Task: estimate the PBE result for rhombohedral MgScAlO4 (R3m, no. 160) (+0.8% uniaxial strain along [11-20]).
Answer: strain-induced change in total energy 0.372 meV/atom and uniaxial normal stress (compression negative) 1.440 GPa

Task: estimate the Stillinger-Weber (force field) result for monoclinic ordered Cd0.5Hg0.5S0.875Se0.125 (Pm, no. 6) (-0.5% biaxial strain in the (001) plane).
Answer: strain-induced change in total energy 0.469 meV/atom and direction-averaged in-plane stress σip (positive for tension) -0.575 GPa

Task: estimate the PBEsol result for rhombohedral InAlO3 (R32, no. 155) (+2.25% uniaxial strain along [0001], other dimensions held).
Answer: strain-induced change in total energy 4.556 meV/atom and uniaxial normal stress (compression negative) 6.458 GPa

Q: What does PET-MAD-S 1.6 (machine-learned potential) give for trigonal Ta4CN (P312, no. 149) (-1.6% biaxial strain in the (11-20) plane)?
A: The strain-induced change in total energy is 9.939 meV/atom and the direction-averaged in-plane stress σip (positive for tension) is -7.407 GPa.

Q: What does PET-MAD-S 1.6 (machine-learned potential) give for cubic LiInIr4O8 (F-43m, no. 216) (+1% biaxial strain in the (001) plane)?
A: The strain-induced change in total energy is 1.217 meV/atom and the direction-averaged in-plane stress σip (positive for tension) is 1.643 GPa.

Task: estimate the rigid-ion Morse (force field) result for orthorhombic ordered Sn0.5Ge0.25Si0.25O2 (Cmmm, no. 65) (-1% uniaxial strain along [010]).
Answer: strain-induced change in total energy 1.547 meV/atom and uniaxial normal stress (compression negative) -4.932 GPa

Task: estimate the MACE-MPA-0 (machine-learned potential) result for Ta3NbRu4 (I4/mmm) (+2.4% uniaxial strain along [001]).
Answer: strain-induced change in total energy 8.998 meV/atom and uniaxial normal stress (compression negative) 7.431 GPa

Task: estimate the bond-order (force field) result for cubic CdSe (F-43m, no. 216) (+3% uniaxial strain along [001]).
Answer: strain-induced change in total energy 3.254 meV/atom and uniaxial normal stress (compression negative) 1.299 GPa

Task: estimate the MACE-MPA-0 (machine-learned potential) result for orthorhombic MnCoPd2 (Pmmm, no. 47) (+0.5% uniaxial strain along [001]).
Answer: strain-induced change in total energy 0.183 meV/atom and uniaxial normal stress (compression negative) 0.804 GPa

Task: estimate the SevenNet-0 (machine-learned potential) result for tetragonal Sr2FeTaO6 (P4/mmm, no. 123) (-1.6% uniaxial strain along [100]).
Answer: strain-induced change in total energy 2.954 meV/atom and uniaxial normal stress (compression negative) -4.613 GPa

Task: estimate the PBE+D3(BJ) result for H4MgZnO4 (C2/m) (+1.5% uniaxial strain along [010]).
Answer: strain-induced change in total energy 0.755 meV/atom and uniaxial normal stress (compression negative) 1.918 GPa

Task: estimate the PBEsol result for orthorhombic ordered Sr5Ge1.5Si1.5 (F222, no. 22) (+1.5% biaxial strain in the (100) plane).
Answer: strain-induced change in total energy 3.128 meV/atom and direction-averaged in-plane stress σip (positive for tension) 1.071 GPa

Task: estimate the BLYP result for B4 ZnO (+3% biaxial strain in the (0001) plane, other dimensions held).
Answer: strain-induced change in total energy 17.40 meV/atom and direction-averaged in-plane stress σip (positive for tension) 7.411 GPa

Q: What does r2SCAN give for tetragonal W2TeO9 (P4/mmm, no. 123) (+2% biaxial strain in the (001) plane) (remark: doubtful)?
A: The strain-induced change in total energy is 20.67 meV/atom.

Task: estimate the CHGNet 0.3.0 (machine-learned potential) result for a two-dimensional crystal of TaSnSe4 (+3% uniaxial strain along a shortest lattice vector, other dimensions held).
Answer: strain-induced change in total energy 2.138 meV/atom and in-plane uniaxial stress (+ tensile, − compressive) 0.545 N/m

Q: What does PET-OMat-S (machine-learned potential) give for chalcopyrite CuInS2 (I-42d, no. 122) (-3% biaxial strain in the (100) plane)?
A: The strain-induced change in total energy is 8.677 meV/atom and the direction-averaged in-plane stress σip (positive for tension) is -2.165 GPa.

Task: estimate the MACE-MPA-0 (machine-learned potential) result for rhombohedral GaAlO3 (R3c, no. 161) (-1% uniaxial strain along [1-100]).
Answer: strain-induced change in total energy 0.953 meV/atom and uniaxial normal stress (compression negative) -3.298 GPa

Q: What does LAK give for SrHF (F-43m) (-1.5% biaxial strain in the (001) plane)?
A: The strain-induced change in total energy is 3.059 meV/atom and the direction-averaged in-plane stress σip (positive for tension) is -1.751 GPa.

Task: estimate the PBEsol result for cubic CsBiO3 (Pm-3m, no. 221) (-2.4% uniaxial strain along [001]).
Answer: strain-induced change in total energy 5.980 meV/atom and uniaxial normal stress (compression negative) -4.929 GPa

Task: estimate the revPBE result for InGaAs2 (Aem2) (-1.5% uniaxial strain along [001]).
Answer: strain-induced change in total energy 0.918 meV/atom and uniaxial normal stress (compression negative) -0.715 GPa

Q: What does PBEsol give for hexagonal MgLaTl (P-62m, no. 189) (+1.6% uniaxial strain along [11-20], other dimensions held)?
A: The strain-induced change in total energy is 1.861 meV/atom and the uniaxial normal stress (compression negative) is 1.323 GPa.

Q: What does PBE+D3(BJ) give for orthorhombic ordered Sn0.5Si0.5O2 (Cmmm, no. 65) (-3% biaxial strain in the (001) plane)?
A: The strain-induced change in total energy is 24.14 meV/atom and the direction-averaged in-plane stress σip (positive for tension) is -13.26 GPa.

Q: What does r2SCAN give for a two-dimensional crystal of MoSeTe (+2.4% biaxial strain in its plane)?
A: The strain-induced change in total energy is 13.85 meV/atom and the average in-plane stress σ2D (+ tensile, − compressive) is 2.703 N/m.

Q: What does Stillinger-Weber (force field) give for zinc-blende ZnSe (F-43m) (+2.4% uniaxial strain along [110])?
A: The strain-induced change in total energy is 3.240 meV/atom and the uniaxial normal stress (compression negative) is 2.000 GPa.